Crystal; System; Theory; Remark; Valence-band maximum relative to that of the wurtzite phase, aligned at the anions [eV]; LUMO level relative to the wurtzite phase's LUMO, aligned at the anions [eV]
layered hexagonal (held flat) ZnS with Mg on 50% of the cation sites; stress-free, one quasi-random Zn24Mg24S48 cell; HSE06 on r2SCAN+rVV10 geometries; not checked against measurements; 0.50; -0.55
rock salt ZnO with Sc on 12.5% of the cation sites and compensating vacancies on 6.25% of the cation sites; stress-free, one quasi-random Zn39Sc6O48 cell; HSE06 on r2SCAN+rVV10 geometries; not checked against measurements; 0.05; 0.44
zinc blende GaN with Ca on 8.33% of the cation sites and Nb on 4.17% of the cation sites; stress-free, one quasi-random Ga42Ca4Nb2N48 cell; HSE06 on r2SCAN+rVV10 geometries; not checked against measurements; 0.34; -0.21